First-principles data

Q: What does B2GP-PLYP-D3(BJ)//ωB97X-D3(BJ) give for gaseous Rh(PMe3) (name: (trimethylphosphine)rhodium) (remark: not checked against measurements)?
A: The IP_vert is 6.45 eV and the IP_ad is 6.28 eV.

Q: What does r²SCAN give for H_N in BN (boron nitride) (F-43m, cubic) (q = +1, spin S = 1/2)?
A: The distance of the hydrogen atom from its nominal lattice position is 0.49 Å.

Q: What does RPBE//rev-vdW-DF2 give for CH3CH2CH2CH(a) → CH3CH2CH2C(a) + H(a) on the Mo(110) facet (remark: not checked against measurements)?
A: The ΔrE for separately adsorbed species is -0.73 eV.

Task: estimate the rev-vdW-DF2 result for Hf(CH3)2Cp adsorbed on Si-terminated HfSi(210) (axes b < c < a).
Answer: net Bader charge of the adsorbate -0.01 e, adsorption-induced work function change at a coverage of one adsorbate per 1.07 nm² -0.73 eV and highest-frequency harmonic mode of the adsorbate 3151 1/cm

Q: What does r2SCAN+rVV10 give for an O atom (in C5MoO5; bonded to C; accepting an H bond from O; one of 4 alike) of the adsorbed product of the step Mo(CO)6 → Mo(CO)5* + CO on (101) surface of α-cristobalite SiO2 with a single-silanol density of 4.9 nm⁻² (adsorbed at a surface density of 0.61 × 10¹⁴ per cm²) (remark: the product may have lower forms)?
A: The O–C bond length is 1.15 Å, the H-bond distance as acceptor, measured to the H on the donor O is 1.93 Å and the height h above the top non-H atom of the adsorbate-free slab is 1.5 Å.

Q: What does ωB97M-V//ωB97X-D3(BJ) give for the gas-phase dissociative electron attachment e⁻ + GeH2(vinyl) → GeH(vinyl) + H⁻ (remark: not checked against measurements)?
A: The thermodynamic threshold (T = 0 K) is 1.48 eV.

Q: What does r²SCAN give for a Zn atom (bonded to 4 O; 2.70 Å from the defect) at an O vacancy holding two H (charge +2; as one H on metal and a hydroxyl; the missing O was bonded to 2 Ga and 1 Zn; nearest metals Ga at 1.8 Å, Ga at 1.9 Å, Zn at 2.3 Å, Zn at 2.7 Å and Zn at 3.6 Å) in amorphous ternary oxide containing gallium and zinc in a mole ratio of 1 to 2 (remark: such values missed their lab check; a learned potential made the glass)?
A: The electric quadrupole interaction constant C_Q(⁶⁷Zn) is 22.3 MHz and the electric-field-gradient (EFG) asymmetry η is 0.15.

Q: What does PBEsol ΔSCF on r2SCAN+rVV10 geometries give for an F atom (bonded to Si, and to Al of the surface; one of 2 alike) of intact adsorbed SiF4 on bare AlN(10-10) surface (adsorbed at a surface density of 1.08 × 10¹⁴ per cm²) (remark: its lab check passed, but had no case like this; at best metastable, as a reacted form is lower; less sure, as electrons probably drifted into a level that the hole pulls down)?
A: The F 1s binding energy (referenced to the vacuum level of the adsorbate-free surface, calibrated to one measured line) is 694.33 eV.